Relaxed structures from a DFT study of these cases:
- an O vacancy near the interface of amorphous Al2O3 on amorphous In3GaZn2O8
- an O vacancy with 2 N in place of 2 O beside it near the interface of amorphous Al2O3 on amorphous In3GaZn2O8

They can include metastable forms and reference structures, such as a clean host or a free molecule. Learned potentials proposed many of the starting structures, and made any amorphous part.

A periodic cell (Al52Ga10In30N2O155Zn20, charge +6), relaxed in r2SCAN:
269
Lattice="11 0 0 0 11 0 0 0 26.1985" pbc="T T T"
O 0.314 10 0.227
O 7.556 9.455 0.261
In 8.226 3.489 0.425
O 5.446 7.103 0.399
In 2.557 3.708 0.619
Zn 3.611 0.287 0.723
Zn 6.947 0.22 0.793
O 9.184 5.151 1.042
Ga 5.715 5.257 0.993
O 6.031 3.209 1.135
In 3.446 7.412 1.12
In 9.408 9.075 1.079
O 1.316 7.68 1.194
O 3.846 5.185 1.395
In 0.072 5.981 1.414
Zn 0.069 2.421 1.631
O 9.213 2.207 1.705
O 3.275 9.635 1.716
O 3.307 2.003 1.861
Zn 1.343 9.666 1.961
O 1.044 3.969 2.29
O 5.854 0.087 2.421
O 9.447 7.455 2.394
O 0.865 0.75 2.529
O 8.854 10.506 2.561
In 5.335 2.103 2.747
O 6.497 5.668 2.706
Zn 8.431 5.729 2.731
O 4.015 7.222 3.171
Ga 2.334 1.512 3.402
Zn 4.114 5.158 3.368
Ga 10.324 0.096 3.485
Zn 8.917 2.736 3.512
In 4.324 9.485 3.509
O 0.212 9.414 3.607
O 0.552 6.468 3.667
O 7.186 1.991 3.867
O 9.473 4.502 4.091
Ga 10.191 7.717 4.08
In 7.291 10.706 4.095
O 3.569 0.388 4.23
O 4.691 3.498 4.192
Zn 2.323 7.094 4.207
O 6.144 8.953 4.274
In 0.642 4.402 4.354
In 6.326 6.892 4.521
O 10.085 1.515 4.604
O 1.767 2.535 4.84
O 2.621 5.274 4.824
O 8.495 7.095 4.965
O 2.934 8.708 5.123
Zn 1.162 9.454 5.305
O 8.867 10.21 5.547
In 6.399 2.857 5.576
O 6.794 4.97 5.678
O 6.393 0.552 5.93
O 10.806 8.083 5.887
Zn 4.35 0.522 5.957
In 3.266 3.753 5.963
In 8.889 5.054 6.06
O 5.183 6.945 6.31
In 9.203 1.07 6.466
Zn 1.232 1.477 6.456
O 4.636 2.36 6.636
O 0.082 4.728 6.576
In 8.812 8.422 6.694
O 8.203 2.991 6.782
O 1.315 10.585 6.803
In 3.813 8.267 6.987
Zn 0.333 6.588 7.056
Zn 5.798 5.419 7.294
O 4.324 10.318 7.536
O 10.734 1.709 7.647
O 2.19 2.853 7.562
O 9.282 6.492 7.649
O 1.722 7.786 7.828
O 7.142 8.871 7.825
In 6.41 10.865 7.921
O 4.157 4.697 8.135
Ga 0.866 9.495 8.165
O 8.299 0.639 8.395
In 0.376 3.475 8.459
In 3.992 2.574 8.651
O 10.121 9.267 8.841
In 7.779 2.81 8.859
O 5.922 1.736 9.024
O 6.8 4.869 8.988
O 4.282 8.021 9.123
Zn 8.612 5.647 9.26
In 6.414 8.038 9.511
O 9.546 3.916 9.589
Zn 2.24 7.544 9.72
In 3.853 10.149 9.653
O 1.77 9.691 9.785
O 3.235 1.128 9.956
In 4.778 5.248 10.037
In 9.219 10.973 10.085
O 5.982 10.052 10.182
O 1.542 3.666 10.293
Ga 10.07 8.103 10.322
O 8.38 7.31 10.352
O 0.437 6.943 10.502
Zn 1.483 0.518 10.565
O 10.753 1.197 10.552
O 4.556 3.321 10.838
O 7.973 1.866 10.941
Zn 5.979 1.916 10.991
O 3.112 6.343 10.991
O 5.932 6.633 11.152
In 9.803 2.742 11.503
Ga 2.849 2.86 11.482
In 1.22 5.324 11.561
O 9.749 9.459 11.62
O 3.601 9.546 11.959
Zn 7.553 7.332 12.124
Zn 5.54 10.292 12.068
In 4.374 7.582 12.188
O 2.106 1.363 12.29
O 10.575 4.319 12.529
O 5.394 1.097 12.725
N 6.875 3.851 12.704
O 2.653 4.236 12.741
O 6.157 8.668 12.884
Ga 9.904 8.946 13.405
O 10.069 1.538 13.463
In 2.354 9.41 13.641
Ga 0.951 1.44 13.657
O 8.564 7.678 13.681
N 7.146 3.695 13.754
O 0.554 8.295 13.894
O 3.38 7.442 13.983
Zn 3.026 5.436 14.11
Al 0.064 4.178 14.215
O 0.99 5.636 14.387
Ga 5.405 0.961 14.47
O 1.281 10.935 14.642
In 7.09 8.816 14.741
O 1.09 2.867 14.774
O 9.376 9.891 14.96
Al 0.611 7.102 15.24
O 6.424 10.704 15.228
O 9.651 4.097 15.254
In 9.647 0.947 15.419
O 7.283 5.732 15.55
Al 7.999 4.149 15.573
O 3.172 9.475 15.628
O 4.012 5.866 15.855
Al 3.643 7.747 15.909
O 5.616 7.806 16.015
O 5.337 1.79 16.063
O 10.111 7.352 16.166
O 3.004 3.633 16.432
O 1.96 7.054 16.354
Al 1.928 10.552 16.359
Al 5.674 5.967 16.455
Al 1.405 2.713 16.577
Al 9.784 9.096 16.56
Al 8.51 6.686 16.694
Al 2.389 5.302 16.791
O 8.037 8.467 16.819
O 8.24 0.529 16.918
O 2.183 1.179 16.944
O 10.594 2.107 16.859
Al 6.413 0.482 16.991
O 7.908 3.134 16.997
O 0.746 4.438 17.014
O 0.351 9.815 16.987
Al 4.47 2.99 17.11
Al 10.069 3.843 17.203
O 5.632 4.341 17.299
O 8.926 5.228 17.563
Al 6.369 8.377 17.645
O 5.589 10.047 17.7
O 6.794 6.467 17.911
O 4.057 7.821 17.982
Al 7.225 4.501 18.106
O 2.607 10.193 18.186
Al 8.333 1.724 18.298
O 2.716 5.397 18.536
Al 4.133 9.503 18.542
O 6.571 1.462 18.575
O 4.081 2.151 18.58
Al 0.915 9.578 18.747
Al 2.513 1.15 18.837
O 1.353 2.689 18.855
O 9.634 3.217 18.961
Al 2.928 7.026 19.151
O 1.397 7.895 19.173
O 10.2 9.016 19.202
Al 1.437 4.424 19.293
O 9.329 0.799 19.431
O 0.047 5.492 19.438
O 6.768 8.45 19.355
O 0.851 0.266 19.495
Al 10.829 1.847 19.505
O 7.465 4.673 19.824
Al 7.24 6.772 19.782
Al 5.181 1.608 19.907
Al 9.39 4.888 19.934
O 8.974 6.707 19.91
Al 10.723 7.293 19.86
Al 9.422 10.231 20.241
O 4.509 9.329 20.259
O 3.424 0.745 20.425
Al 6.3 9.681 20.582
O 3.511 6.734 20.788
O 5.997 6.329 20.948
O 5.966 0.407 21.024
O 5.887 2.855 21.02
O 1.945 4.28 21.017
O 7.992 9.878 21.078
O 0.382 1.932 21.23
Al 0.872 0.196 21.434
Al 6.113 4.583 21.399
O 1.866 9.707 21.381
Al 3.576 10.229 21.515
O 9.823 4.559 21.606
O 0.129 7.314 21.581
O 10.342 10.398 21.71
Al 4.907 7.476 21.841
Al 2.954 5.462 21.865
Al 1.327 3.043 22.14
Al 6.604 1.638 22.244
O 6.141 8.752 22.155
O 4.389 4.54 22.355
Al 1.606 8.118 22.407
Al 0.068 5.712 22.552
O 3.503 8.477 22.637
O 8.208 2.309 22.7
Al 7.614 9.525 22.76
O 7.172 4.84 22.851
O 1.839 6.309 22.911
O 2.718 2.363 23.011
Al 8.821 4.113 23.022
O 4.033 10.958 23.153
O 1.026 0.358 23.302
O 0.599 4.031 23.348
Al 10.465 10.012 23.425
O 7.058 0.074 23.504
Al 4.149 3.241 23.515
O 5.04 6.73 23.594
O 9.023 8.882 23.56
O 5.58 2.212 23.664
O 9.716 5.838 23.731
Al 2.633 0.779 23.817
O 0.711 8.781 23.869
Al 6.458 5.812 24.167
Al 8.596 1.54 24.277
Al 4.072 8.083 24.265
Al 5.427 10.917 24.297
Al 9.204 7.329 24.457
O 9.883 0.341 24.571
O 9.351 3.331 24.651
O 7.472 7.137 24.807
O 5.335 9.207 24.854
Al 0.079 3.788 24.997
O 3.997 3.318 25.28
Al 0.531 0.548 25.436
O 2.76 7.992 25.375
O 2.339 0.444 25.479
O 6.432 4.623 25.48
O 7.457 1.772 25.64
Al 5.686 2.574 25.586
Al 0.97 8.344 25.638
O 5.183 0.771 25.845
O 10.245 7.665 25.83
Al 6.5 8.253 25.812
O 0.547 2.286 25.878
O 0.993 4.925 25.973

A periodic cell (Al52Ga10In30N2O155Zn20, charge +4, net moment 2 μB), relaxed in r2SCAN:
269
Lattice="11 0 0 0 11 0 0 0 26.1985" pbc="T T T"
O 0.32 10.037 0.21
O 7.545 9.47 0.253
In 8.219 3.52 0.394
O 5.426 7.115 0.389
In 2.54 3.705 0.622
Zn 3.617 0.298 0.736
Zn 6.956 0.243 0.797
O 9.166 5.2 0.977
Ga 5.69 5.265 0.989
O 6.018 3.221 1.124
In 3.425 7.419 1.12
In 9.403 9.103 1.073
O 1.298 7.709 1.177
O 3.826 5.187 1.4
In 0.054 6.007 1.405
Zn 0.047 2.399 1.621
O 9.185 2.227 1.674
O 3.263 9.644 1.715
O 3.29 2.007 1.873
Zn 1.33 9.707 1.957
O 1.025 3.951 2.278
O 5.834 0.107 2.401
O 9.419 7.48 2.385
O 8.833 10.535 2.541
O 0.849 0.763 2.551
In 5.326 2.121 2.744
O 6.477 5.684 2.685
Zn 8.411 5.737 2.692
O 3.971 7.224 3.165
Ga 2.324 1.532 3.433
Zn 4.082 5.14 3.39
Ga 10.296 0.093 3.5
Zn 8.866 2.736 3.487
In 4.274 9.463 3.533
O 0.535 6.482 3.614
O 0.198 9.422 3.602
O 7.156 1.978 3.894
O 9.402 4.514 3.996
Ga 10.169 7.719 4.078
In 7.243 10.702 4.089
O 3.524 0.36 4.243
O 4.667 3.483 4.194
Zn 2.291 7.087 4.221
O 6.118 8.937 4.236
In 0.601 4.41 4.321
In 6.324 6.88 4.524
O 10.052 1.53 4.591
O 2.615 5.268 4.817
O 1.752 2.546 4.873
O 8.482 7.103 4.963
O 2.899 8.692 5.145
Zn 1.137 9.471 5.316
O 8.838 10.187 5.496
In 6.311 2.858 5.589
O 6.786 4.972 5.66
O 6.33 0.536 5.94
O 10.791 8.089 5.878
Zn 4.284 0.513 5.987
In 8.892 5.027 6.024
In 3.143 3.822 6.111
O 0.03 4.786 6.348
O 5.129 6.913 6.276
In 9.115 1.063 6.416
Zn 1.162 1.523 6.47
O 4.523 2.36 6.635
In 8.806 8.408 6.707
O 8.137 2.976 6.758
O 1.294 10.602 6.815
Zn 0.312 6.547 7.034
In 3.79 8.239 7.011
Zn 5.801 5.425 7.29
O 10.642 1.675 7.624
O 4.279 10.291 7.555
O 2.086 2.831 7.688
O 9.279 6.466 7.653
O 1.69 7.761 7.843
O 7.098 8.814 7.801
In 6.371 10.822 7.942
O 4.134 4.679 8.104
Ga 0.867 9.483 8.167
O 8.282 0.569 8.318
In 3.963 2.54 8.691
In 7.757 2.764 8.837
O 10.118 9.245 8.836
In 0.349 3.042 8.948
O 5.909 1.713 9.002
O 6.782 4.867 8.961
O 4.257 7.972 9.122
Zn 8.622 5.608 9.267
In 6.415 8.016 9.533
O 9.445 3.843 9.694
Zn 2.201 7.481 9.74
In 3.827 10.108 9.693
O 1.726 9.685 9.811
In 9.306 0.017 10.014
O 3.205 1.089 9.987
In 4.765 5.221 10.034
O 5.945 10.01 10.172
Ga 10.089 8.087 10.343
O 1.703 3.682 10.404
O 8.397 7.29 10.367
O 10.792 1.393 10.484
O 0.436 6.9 10.569
Zn 1.463 0.477 10.674
O 7.993 1.582 10.837
O 4.6 3.285 10.793
Zn 6.026 1.872 11.016
O 3.114 6.315 11.017
O 5.933 6.607 11.137
Ga 2.956 2.804 11.573
O 9.814 9.504 11.585
In 9.502 2.703 11.742
In 1.271 5.294 11.706
O 3.619 9.506 11.937
Zn 7.561 7.256 12.146
Zn 5.551 10.281 12.111
In 4.383 7.542 12.21
O 2.12 1.327 12.344
O 10.613 4.222 12.547
O 5.358 1.073 12.661
O 2.82 4.191 12.803
O 6.168 8.624 12.867
N 7.585 3.323 12.99
Ga 9.945 8.988 13.373
O 10.106 1.429 13.451
Ga 0.968 1.468 13.714
O 8.598 7.71 13.671
In 2.455 9.495 13.661
O 0.635 8.367 13.789
O 3.404 7.435 14.01
N 7.29 2.817 14.134
Zn 3.157 5.364 14.173
O 1.034 5.662 14.195
Ga 5.96 1.37 14.334
Al 0.01 4.242 14.253
In 7.091 8.864 14.718
O 1.342 10.959 14.669
O 1.022 2.919 14.804
O 9.43 9.905 14.946
Al 0.75 7.133 15.072
O 6.541 10.794 15.11
O 9.614 4.357 15.331
In 9.506 0.994 15.389
Al 7.905 3.962 15.439
O 7.301 5.633 15.572
O 3.163 9.443 15.678
O 4.041 5.845 15.886
Al 3.671 7.729 15.931
O 10.249 7.34 15.977
O 5.659 7.78 15.992
O 5.33 1.742 16.054
O 1.976 7.001 16.302
O 2.984 3.624 16.442
Al 8.716 6.543 16.368
Al 1.936 10.562 16.372
Al 5.706 5.934 16.457
Al 9.853 9.036 16.474
Al 1.345 2.732 16.609
O 8.137 8.306 16.741
O 10.517 2.165 16.821
Al 2.398 5.29 16.815
Al 6.37 0.465 16.916
O 8.203 0.54 16.93
O 2.108 1.193 16.971
O 0.375 9.777 17
Al 4.487 2.954 17.061
O 8.026 3.219 17.086
O 0.726 4.462 17.064
Al 9.984 3.905 17.221
O 5.673 4.283 17.259
Al 6.484 8.315 17.605
O 5.635 9.977 17.603
O 8.956 5.391 17.673
O 3.993 7.822 17.938
O 6.623 6.445 17.999
Al 7.251 4.613 18.081
O 2.63 10.236 18.211
Al 8.284 1.739 18.283
Al 4.163 9.494 18.459
O 6.539 1.421 18.569
O 4.069 2.145 18.555
O 2.707 5.414 18.552
Al 2.501 1.171 18.835
Al 0.917 9.604 18.757
O 1.346 2.708 18.865
O 9.701 3.305 19.013
Al 2.911 7.051 19.144
O 1.396 7.935 19.205
O 10.206 9.053 19.247
Al 1.391 4.457 19.266
O 6.824 8.495 19.328
O 9.313 0.866 19.436
O 0.831 0.289 19.51
Al 10.816 1.902 19.52
O 0.058 5.58 19.484
O 7.467 4.697 19.829
Al 7.238 6.801 19.777
Al 5.174 1.633 19.88
Al 9.396 4.951 19.933
Al 10.701 7.35 19.904
O 8.958 6.756 20.035
O 4.52 9.386 20.196
Al 9.426 10.291 20.238
O 3.388 0.811 20.452
Al 6.306 9.716 20.543
O 3.524 6.766 20.775
O 5.922 0.429 21.036
O 5.885 2.878 21.002
O 1.936 4.306 21
O 6.009 6.362 20.964
O 7.985 9.961 21.073
O 0.379 1.957 21.25
Al 0.879 0.229 21.439
Al 6.148 4.608 21.357
O 1.886 9.753 21.412
Al 3.6 10.288 21.474
O 9.84 4.583 21.613
O 0.131 7.369 21.62
O 10.344 10.438 21.718
Al 2.957 5.483 21.832
Al 4.913 7.491 21.843
Al 1.335 3.077 22.132
O 6.141 8.784 22.122
Al 6.583 1.667 22.228
O 4.39 4.567 22.34
Al 1.623 8.151 22.41
Al 0.074 5.741 22.55
O 3.517 8.49 22.632
O 8.197 2.321 22.684
Al 7.607 9.556 22.737
O 7.18 4.85 22.841
O 1.855 6.331 22.897
O 2.721 2.386 23.006
Al 8.826 4.121 23.004
O 4.039 10.975 23.147
O 1.019 0.394 23.34
O 0.618 4.061 23.353
Al 10.45 10.022 23.42
O 7.054 0.094 23.509
Al 4.146 3.277 23.504
O 9.008 8.894 23.54
O 5.051 6.749 23.596
O 5.575 2.245 23.656
O 9.729 5.857 23.742
Al 2.648 0.804 23.813
O 0.715 8.815 23.871
Al 6.463 5.822 24.154
Al 8.575 1.541 24.258
Al 4.071 8.092 24.262
Al 5.424 10.923 24.295
Al 9.198 7.348 24.449
O 9.862 0.349 24.562
O 9.351 3.34 24.629
O 7.47 7.146 24.808
O 5.333 9.217 24.848
Al 0.074 3.811 24.99
O 3.987 3.34 25.275
Al 0.543 0.57 25.382
O 2.756 8.008 25.369
O 2.358 0.478 25.479
O 6.422 4.638 25.471
O 7.447 1.794 25.626
Al 5.675 2.587 25.576
Al 0.966 8.379 25.635
O 5.178 0.786 25.835
O 10.234 7.708 25.817
Al 6.493 8.261 25.811
O 0.543 2.302 25.864
O 0.985 4.943 25.979

A periodic cell (Al52Ga10In30N2O155Zn20, charge +5, net moment 1 μB), relaxed in r2SCAN:
269
Lattice="11 0 0 0 11 0 0 0 26.1985" pbc="T T T"
O 0.323 10.014 0.221
O 7.554 9.459 0.264
In 8.23 3.499 0.417
O 5.444 7.109 0.403
In 2.556 3.704 0.624
Zn 3.615 0.291 0.728
Zn 6.946 0.227 0.793
O 9.187 5.158 1.041
Ga 5.713 5.261 0.995
O 6.029 3.213 1.134
In 3.441 7.415 1.121
In 9.41 9.082 1.081
O 1.31 7.686 1.19
O 3.845 5.184 1.399
In 0.076 5.98 1.425
Zn 0.068 2.405 1.63
O 9.208 2.216 1.702
O 3.275 9.637 1.719
O 3.307 2.003 1.871
Zn 1.341 9.682 1.96
O 1.044 3.955 2.297
O 5.853 0.097 2.419
O 9.448 7.458 2.396
O 0.866 0.749 2.546
O 8.858 10.51 2.562
O 6.502 5.671 2.702
Zn 8.436 5.727 2.736
In 5.338 2.113 2.752
O 3.999 7.22 3.17
Ga 2.337 1.516 3.42
Zn 4.102 5.153 3.377
Ga 10.322 0.086 3.505
Zn 8.912 2.733 3.513
In 4.313 9.476 3.52
O 0.217 9.408 3.612
O 0.55 6.459 3.665
O 7.183 1.989 3.878
O 9.473 4.499 4.093
Ga 10.189 7.712 4.086
In 7.285 10.704 4.099
O 3.564 0.378 4.24
O 4.688 3.499 4.202
Zn 2.316 7.09 4.222
O 6.146 8.944 4.25
In 0.642 4.391 4.367
In 6.333 6.887 4.522
O 10.08 1.517 4.604
O 2.617 5.269 4.831
O 1.776 2.536 4.861
O 8.496 7.093 4.967
O 2.931 8.701 5.138
Zn 1.159 9.446 5.319
O 8.876 10.2 5.532
In 6.389 2.85 5.589
O 6.801 4.966 5.67
O 6.388 0.534 5.941
O 10.805 8.071 5.89
Zn 4.346 0.51 5.971
In 3.265 3.78 6.015
In 8.893 5.04 6.07
O 5.164 6.931 6.287
In 9.201 1.061 6.466
Zn 1.241 1.48 6.48
O 4.627 2.348 6.641
O 0.082 4.718 6.582
In 8.814 8.419 6.707
O 8.195 2.981 6.781
O 1.288 10.582 6.813
In 3.811 8.253 7.006
Zn 0.325 6.576 7.073
Zn 5.812 5.429 7.29
O 4.312 10.307 7.55
O 10.725 1.724 7.639
O 2.189 2.848 7.595
O 9.277 6.482 7.656
O 1.711 7.777 7.84
O 7.124 8.844 7.818
In 6.4 10.849 7.947
O 4.152 4.694 8.095
Ga 0.855 9.486 8.177
O 8.302 0.611 8.375
In 0.373 3.458 8.508
In 4.007 2.557 8.668
O 10.107 9.248 8.843
In 7.777 2.79 8.86
O 5.933 1.727 9.049
O 6.789 4.868 8.972
O 4.279 7.993 9.122
Zn 8.602 5.635 9.273
In 6.418 8.026 9.529
O 9.521 3.903 9.599
Zn 2.209 7.54 9.744
In 3.847 10.134 9.68
O 1.756 9.678 9.796
O 3.209 1.111 9.949
In 4.747 5.26 10.014
In 9.201 10.98 10.099
O 5.979 10.027 10.175
O 1.536 3.685 10.32
Ga 10.058 8.093 10.334
O 8.373 7.289 10.373
O 10.741 1.219 10.534
O 0.418 6.924 10.527
Zn 1.461 0.516 10.567
O 4.532 3.327 10.778
O 7.996 1.791 10.918
O 3.094 6.339 10.997
Zn 6.007 1.98 11.052
O 5.92 6.615 11.144
In 9.759 2.728 11.54
Ga 2.853 2.846 11.48
In 1.221 5.321 11.631
O 9.729 9.459 11.617
O 3.606 9.519 11.936
Zn 5.542 10.28 12.086
Zn 7.541 7.259 12.155
In 4.37 7.555 12.203
O 2.078 1.364 12.288
O 10.553 4.299 12.54
O 5.327 1.069 12.652
O 2.71 4.215 12.744
O 6.157 8.639 12.873
N 6.976 3.546 12.973
Ga 9.908 8.941 13.397
O 10.062 1.533 13.485
In 2.401 9.469 13.64
Ga 0.949 1.469 13.675
O 8.562 7.675 13.701
O 0.596 8.333 13.813
N 6.985 3.044 14.04
O 3.372 7.437 13.991
Zn 3.077 5.384 14.131
Al 0.01 4.205 14.237
O 1 5.643 14.268
Ga 5.762 1.258 14.364
In 7.074 8.859 14.727
O 1.292 10.96 14.653
O 1.048 2.902 14.79
O 9.408 9.876 14.965
Al 0.698 7.119 15.125
O 6.53 10.797 15.129
O 9.597 4.222 15.287
In 9.652 0.923 15.44
Al 7.898 4.006 15.465
O 7.291 5.66 15.556
O 3.153 9.456 15.643
O 4.018 5.85 15.855
Al 3.651 7.736 15.91
O 10.203 7.34 16.041
O 5.636 7.787 15.987
O 5.311 1.744 16.073
O 1.964 7.027 16.318
O 2.984 3.633 16.442
Al 5.681 5.942 16.443
Al 8.642 6.596 16.448
Al 1.936 10.566 16.361
Al 9.825 9.042 16.53
Al 1.365 2.734 16.599
Al 2.379 5.298 16.801
O 8.094 8.347 16.77
Al 6.396 0.472 16.944
O 8.228 0.55 16.921
O 10.559 2.143 16.857
O 2.138 1.195 16.958
O 0.715 4.46 17.022
O 0.361 9.806 16.989
Al 4.469 2.965 17.082
O 7.99 3.194 17.051
Al 9.994 3.885 17.202
O 5.662 4.29 17.237
O 8.941 5.348 17.638
Al 6.431 8.319 17.619
O 5.624 9.995 17.615
O 4.013 7.824 17.944
O 6.644 6.441 17.97
Al 7.236 4.589 18.079
O 2.624 10.223 18.192
Al 8.305 1.743 18.293
O 2.702 5.412 18.541
Al 4.156 9.5 18.476
O 6.552 1.431 18.569
O 4.072 2.155 18.573
Al 0.919 9.597 18.747
Al 2.505 1.168 18.836
O 1.347 2.709 18.858
O 9.661 3.268 18.989
Al 2.917 7.046 19.143
O 1.393 7.923 19.187
O 10.197 9.037 19.208
Al 1.409 4.448 19.286
O 6.799 8.475 19.334
O 9.32 0.839 19.433
O 0.84 0.282 19.498
Al 10.819 1.884 19.508
O 0.05 5.545 19.466
O 7.459 4.689 19.82
Al 7.233 6.786 19.776
Al 5.178 1.624 19.892
Al 9.387 4.926 19.931
Al 10.705 7.326 19.883
O 8.96 6.737 19.997
O 4.516 9.373 20.207
Al 9.424 10.264 20.232
O 3.398 0.79 20.444
Al 6.304 9.7 20.554
O 3.52 6.753 20.777
O 5.94 0.42 21.032
O 5.89 2.867 21.012
O 1.941 4.295 21.01
O 6.006 6.348 20.963
O 7.988 9.926 21.071
O 0.383 1.947 21.237
Al 0.878 0.215 21.432
Al 6.138 4.596 21.373
O 1.881 9.734 21.397
Al 3.593 10.267 21.483
O 9.833 4.57 21.608
O 0.133 7.348 21.601
O 10.348 10.415 21.707
Al 2.959 5.475 21.846
Al 4.913 7.481 21.847
Al 1.332 3.061 22.136
O 6.138 8.773 22.132
Al 6.595 1.653 22.236
O 4.392 4.555 22.347
Al 1.618 8.136 22.406
Al 0.071 5.728 22.548
O 3.513 8.482 22.633
O 8.205 2.314 22.695
Al 7.61 9.542 22.742
O 7.179 4.842 22.847
O 1.849 6.321 22.902
O 2.721 2.376 23.012
Al 8.828 4.117 23.014
O 4.038 10.965 23.148
O 1.02 0.377 23.322
O 0.609 4.045 23.352
Al 10.459 10.015 23.416
O 7.058 0.083 23.508
Al 4.15 3.26 23.51
O 9.015 8.888 23.544
O 5.05 6.74 23.601
O 5.58 2.228 23.662
O 9.725 5.849 23.735
Al 2.642 0.789 23.811
O 0.715 8.798 23.87
Al 6.465 5.815 24.162
Al 8.586 1.537 24.269
Al 4.072 8.089 24.263
Al 5.426 10.92 24.294
Al 9.204 7.34 24.45
O 9.873 0.34 24.566
O 9.353 3.335 24.644
O 7.474 7.141 24.809
O 5.337 9.212 24.853
Al 0.081 3.794 24.995
O 3.997 3.33 25.28
Al 0.539 0.553 25.404
O 2.761 8 25.374
O 2.352 0.458 25.476
O 6.436 4.63 25.48
O 7.456 1.781 25.637
Al 5.685 2.58 25.582
Al 0.968 8.357 25.637
O 5.184 0.776 25.841
O 10.24 7.685 25.823
Al 6.5 8.256 25.812
O 0.546 2.287 25.874
O 0.993 4.926 25.983
